DFT (r2SCAN) gives a Ga atom (bonded to 4 O; 3.21 Å from the defect) at an O vacancy (charge 0; the missing O was bonded to 2 In and 1 Ga; nearest metals In at 1.5 Å, In at 2.0 Å, Ga at 2.9 Å, Ga at 3.2 Å and In at 3.2 Å) in low-density amorphous InGaZnO4 (5.53 g/cm³) (remark: not checked against measurements; a learned potential made the glass; with the core hole its sign may differ) an initial-state Ga 1s core-level binding energy shift relative to the Ga average in the defect-free film of -0.15 eV and an initial-state gallium 1s core-electron binding energy minus that of the same atom without the defect of -0.10 eV.